Calculated properties

* HfSi [Pnma], substitutional Cl (Cl_Si) in the off-centre configuration: DFT-PBEsol (remark: not checked against measurements) formation energy relative to the most stable Cl site in the extreme Hf-rich limit, where a native defect has zero formation energy 0.00 eV, formation energy relative to the most stable Cl site in the extreme Si-rich limit, where a native defect has zero formation energy 1.46 eV, formation energy above that of the most favorable Cl site, for chemical potentials at the middle of their allowed range 0.00 eV
* bare Ru(0001) versus amorphous HfO2 with 6.7 OH per nm², initial uptake of dichlorobis(cyclopentadienyl)hafnium with no inhibitor, precursor at 10 Pa: transition-state theory on r2SCAN+rVV10 (no better than guessing on published processes) (remark: this method missed its lab check on sticking probabilities; first steps on ideal surfaces, not a film's selectivity; one patch of a glass that a learned potential made; this approach missed its lab check on selectivity; uptake on Ru(0001) may be too high) log10 of the uptake rate ratio of Ru(0001) to HfO<sub>2</sub> at 150 °C 0.0, log10 of the uptake rate ratio of Ru(0001) to HfO<sub>2</sub> at 250 °C 0.1, log10 of the uptake rate ratio of Ru(0001) to HfO<sub>2</sub> at 350 °C 0.4
* TiN [Fm-3m], randomly distributed substitutional Cl on N sites, 2.9 defects per 100 lattice sites, i.e. 6% of the N sublattice: DFT-PBEsol crystal density 5.42 g/cc, volumetric strain with respect to the ideal crystal with an equal number of sites (error bar of at least 0.5 percentage points) 3.5 %
* amorphous In-Ga-Zn oxide (In:Ga:Zn = 1:3:6), O atom (bonded to 1 Ga and 3 Zn; 3.47 Å from the defect) at an O vacancy holding one H (charge +1; as H on metal; the missing O was bonded to 1 In, 1 Ga and 2 Zn; nearest metals Ga at 1.9 Å, Zn at 2.0 Å, Zn at 2.4 Å, In at 2.8 Å and Zn at 3.6 Å): LAK on r2SCAN geometries (remark: such values missed their lab check; a learned potential made the glass) ¹⁷O quadrupole coupling C_Q (eQV_zz/h) 3.12 MHz
* AlH<sub>2</sub>(CH<sub>3</sub>)* dissociation to AlH(CH<sub>3</sub>)* + H* on the Al<sub>3</sub>Sc(111) surface exposing both Al and Sc: optB88-vdW//rev-vdW-DF2 (remark: this method puts whole depositions too far uphill) reaction energy for separately adsorbed reactants and products -0.37 eV
* V_O near the orthorhombic Hf<sub>0.5</sub>Zr<sub>0.5</sub>O<sub>2</sub>(100)/amorphous SiO<sub>2</sub> interface, in orthorhombic Hf<sub>0.5</sub>Zr<sub>0.5</sub>O<sub>2</sub>, 5.9 Å from interface 1, at a mixed 1Hf/2Zr coordinated site: DFT-HSE06 (remark: one site in one model; this method missed its lab check) effective U for charge state +1 0.44 eV, effective U for charge state 0 0.98 eV, effective U for charge state -1 0.08 eV
* B1 MgO, Br replacing O (Br<sub>O</sub>), defect charge +1, concentration 1e20 cm⁻³, carrier-phonon scattering not included: HSE06 (partly with r2SCAN force constants) + T-matrix and Boltzmann transport (remark: the same calculation in r2SCAN missed its lab check on dopants that give free carriers; the defect's scattering is probably a little low) lattice thermal conductivity κ<sub>L</sub> at 200 K 56.3 W m-1 K-1, lattice thermal conductivity κ<sub>L</sub> at 400 K 29.8 W m-1 K-1, lattice thermal conductivity κ<sub>L</sub> at 600 K 20.1 W m-1 K-1
* Rh [Fm-3m], Si on Rh's site: RPBE (remark: the same calculation in PBEsol missed its lab check) principal value of the isotropic elastic dipole tensor, P (positive = expansive) -2.8 eV
* amorphous InGaZnO<sub>4</sub> with a low mass density of 5.53 g cm⁻³, O atom (bonded to 1 In, 1 Ga and 2 Zn; 3.06 Å from the defect) at an O vacancy holding one H (charge +1; as H on metal; the missing O was bonded to 2 In and 1 Ga; nearest metals In at 2.1 Å, In at 2.2 Å, Ga at 2.9 Å, Zn at 3.8 Å and Zn at 4.1 Å): LAK on r2SCAN geometries (remark: such values missed their lab check; a learned potential made the glass) ¹⁷O quadrupole coupling C_Q (eQV_zz/h) -1.20 MHz
* an isolated pair of neutral Br and Xe atoms, lowest electronic state found, spin-unrestricted: scalar-relativistic r2SCAN number of excess majority-spin electrons at a distance of 2.2 Å 1, number of excess majority-spin electrons at a distance of 2.4 Å 1, number of excess majority-spin electrons at a distance of 2.6 Å 1, number of excess majority-spin electrons at a distance of 2.8 Å 1, number of excess majority-spin electrons at a distance of 3 Å 1
* gas-phase reaction SnF2(OH)2 → SnF2(OH) + OH: PBE0-D3(BJ) (remark: not checked against measurements) BDE at 298 K 347.5 kJ/mol, molar reaction entropy Δ_rS_m at 298 K and 1 bar 157 J/(mol K)
* bare (111) surface of Cu<sub>2</sub>O, ordered monolayer of the phosphonic acid C10H6F17O3P (R-PO(OH)2 → RPO3H* + H*, R = 1H,1H,2H,2H-perfluorodecyl, H* on a surface anion), grafting density 2.15 molecules/nm², 2 per simulation cell: optB88-vdW on rev-vdW-DF2 geometries (remark: this kind of calculation missed its lab check; such changes were mostly too negative; a non-stoichiometric surface may be more stable; a proton has passed between the heads, so the equation gives their average form; includes a rearrangement of the surface) work function change upon coating (vacuum level shift, no band bending) 0.21 eV
* the reaction CH3NC(CH3)NCH2* → CH3CNCH3* + CH2N* on Al-terminated θ-CuAl2(001): rev-vdW-DF2 (remark: this method missed its lab check) activation energy from the adsorbed reactant 0.97 eV, apparent activation energy relative to the gas-phase reactant -2.50 eV
* disordered RuO2 layer on Ru(0001), with 3.8 OH per nm² (a model of ruthenium's native oxide), reaction pyridine → C5H5N* (in which its C bonds to the surface's O), 1.57 nm² cell: RPBE//r2SCAN+rVV10 (remark: r2SCAN+rVV10 missed its lab check on barriers; a higher saddle may lie on the way; its electronic state is in doubt; one patch of a glass that a learned potential made) transition-state level, with the zero of energy at the separated reactants 1.62 eV
* missing oxygen atom in amorphous In-Ga-Zn oxide with In, Ga and Zn in the atomic ratio 5:1:3, independent structural model 1 with 168 atoms: HISS + transition-state theory with r2SCAN prefactors (remark: a learned potential made the glass; not checked against measurements; a lower path may be missing) log10 of the defect diffusion coefficient in cm²/s for charge state +2 at 100 °C -20.3, log10 of the defect diffusion coefficient in cm²/s for charge state +2 at 200 °C -16.6, log10 of the defect diffusion coefficient in cm²/s for charge state +2 at 300 °C -14.2, log10 of the defect diffusion coefficient in cm²/s for charge state +2 at 400 °C -12.6
* amorphous In-Ga-Zn-O (In:Ga:Zn = 4:2:3), In atom (bonded to 4 O at 2.03 to 2.07 Å), melt-quench model no. 6, without defects: HSE06 on r2SCAN geometries (remark: such values missed their lab check, which had only other elements; a learned potential made the glass) quadrupole coupling constant C_Q of ¹¹⁵In 55 MHz